Calculated properties

| crystal | symmetry | system | functional | result |
|---|---|---|---|---|
| orthorhombic CsSnClI₂ | Pmmm, orthorhombic | ε_biax = -0.5% in the (001) plane | PBEsol | first-shell Sn bond distance (max.) 2.703 angstrom; relative change in the (001) interplanar spacing 0.381 % |
| monoclinic SnSSe | P2₁/m, monoclinic | ε_biax = -1.6% in the (100) plane | PBE+D3(BJ) | first-shell Sn bond distance (max.) 2.703 angstrom |
| orthorhombic Co₃Cu₃Sn₂ | Amm2, orthorhombic | ε_biax = -4.5% in the (001) plane | PBEsol | first-shell Sn bond distance (max.) 2.801 angstrom; relative change in the (001) interplanar spacing 6.250 % |
| orthorhombic Mo₃Fe₃Sn₂ | Amm2, orthorhombic | +2.4% [001] uniaxial strain | PBEsol | first-shell Sn bond distance (max.) 3.005 angstrom; mean strain normal to the load axis -0.732 % |
| orthorhombic SnGeSi | Imm2, orthorhombic | ε_biax = +0.8% in the (100) plane | r2SCAN | first-shell Sn bond distance (max.) 2.765 angstrom; relative change in the (100) interplanar spacing -0.368 % |
| monoclinic SnSi₃CGe₃ | Cm, monoclinic | ε_biax = +1% in the (100) plane | PBEsol | first-shell Sn bond distance (max.) 2.311 angstrom; relative change in the (100) interplanar spacing -0.380 % |
| Pd3Sn | Pmmn | -0.8% biaxial strain in the (100) plane | PBEsol | first-shell Sn bond distance (max.) 2.914 angstrom; relative change in the (100) interplanar spacing 0.809 % |
| GeSnO4 | Cmmm | -3% uniaxial strain along [010] | PBEsol | first-shell Sn bond distance (max.) 2.047 angstrom; mean strain normal to the load axis 0.322 % |
| orthorhombic SnSi₃ | Fmm2, orthorhombic | +1% [001] uniaxial strain | PBEsol | first-shell Sn bond distance (max.) 2.624 angstrom; mean strain normal to the load axis -0.319 % |
| monoclinic K₂SnCl₆ | P2₁/c, monoclinic | ε_biax = +0.8% in the (010) plane | r2SCAN | first-shell Sn bond distance (max.) 2.454 angstrom |
| Sn3GeO8 | C2/m | +1.5% biaxial strain in the (001) plane | PBEsol | first-shell Sn bond distance (max.) 2.104 angstrom; relative change in the (001) interplanar spacing -1.835 % |
| SnGe2Si3N8 | Pm | +1.2% biaxial strain in the (010) plane | PBE | first-shell Sn bond distance (max.) 2.039 angstrom; relative change in the (010) interplanar spacing -0.407 % |